Simulation summary

| Crystal | Symmetry | Case | Functional | Remark | Result |
|---|---|---|---|---|---|
| LiIO3 | P3 | Pb substituting for Li, 1 in 6 | PBEsol | - | substitution energy E$_{sub}$ 4.5 eV |
| UIr2Ge2 | P4/nmm | (100) surface, 6.2 Å film | LDA | not the ground state | density of states within about 0.2 eV of the Fermi energy 1.637 states/eV per atom; spin polarisation of the electronic states near the Fermi level 71.67 % |
| Ta$_{2}$Nb$_{2}$V$_{3}$C$_{7}$ | R$\bar{3}$m, no. 166 | - | r²SCAN | - | density of states within about 0.4 eV of the Fermi energy 0.454 states/eV per atom |
| Sc$_{4}$Zn (101) | I4/mmm, no. 139 | 9.6 Å film | HSE12 | doubtful: it includes the strain energy of another functional's geometry | E$_{surf}$ 1.4 J/m^2 |
| α-Co$_{2}$Si | - | substitutional Mn impurity at the Co site (site 1 of 2), 1 in 16 | HSE06 | - | density of states within about 0.4 eV of the Fermi energy 0.236 states/eV per atom; spin polarisation of the electronic states near the Fermi level 5.09 %; total spin magnetic moment of the cell 18.89 μ_B; highest spin moment of any atom 3.576 μ_B |
| beta-LiAlH$_{4}$ (001) | - | 7.8 Å film | HSEsol | - | conduction band minimum below the vacuum level 1.9 eV |
| chalcopyrite CuGaSe$_{2}$ | - | substitutional Na impurity at the Ga site, 1 in 10 | PBEsol | doubtful | substitution energy E$_{sub}$ 0.7 eV |
| Ca3Mg2In3 | Immm | (010) surface, 7.4 Å film | r²SCAN | - | WF 3.3 eV |
| post-perovskite MgGeO$_{3}$ (110) | Cmcm, no. 63 | 5.4 Å film | LDA | - | conduction band minimum below the vacuum level 4.0 eV |
| Cr$_{3}$Mn$_{3}$Te$_{8}$ | R$\bar{3}$m, no. 166 | substitutional Mg impurity at the Mn site (6-fold site), 1 in 6 | optPBE-vdW | - | density of states within about 0.4 eV of the Fermi energy 0.357 states/eV per atom; spin polarisation of the electronic states near the Fermi level 38.64 %; total spin magnetic moment of the cell 41 μ_B; highest spin moment of any atom 4.068 μ_B |
| Rb$_{4}$PtAs$_{2}$ | C2/m, no. 12 | - | r²SCAN | - | density of states within about 0.4 eV of the Fermi energy 0.695 states/eV per atom |
| Ta$_{4}$W$_{3}$ | I4/mmm, no. 139 | neutral W vacancy (next to 4 Ta and 4 W), 35-atom cell | r²SCAN | - | density of states within about 0.4 eV of the Fermi energy 0.875 states/eV per atom |
| Cu$_{2}$ZrS$_{3}$ (001) | C2/m, no. 12 | 12.8 Å film | WC | doubtful: it includes the strain energy of another functional's geometry | E$_{surf}$ 0.5 J/m^2 |
| CuAl2-type In$_{2}$Cu | - | - | WC | - | density of states within about 0.4 eV of the Fermi energy 0.371 states/eV per atom |
| CaMg$_{3}$O$_{4}$ | Pmmm, no. 47 | neutral O vacancy (site 2 of 3), 32-atom cell, from the pure elements | r²SCAN | - | E$_{form}$ 7.1 eV |
| Y$_{2}$Sn$_{3}$Sb | I4$_{1}$/amd, no. 141 | - | r²SCAN | - | density of states within about 0.4 eV of the Fermi energy 0.346 states/eV per atom |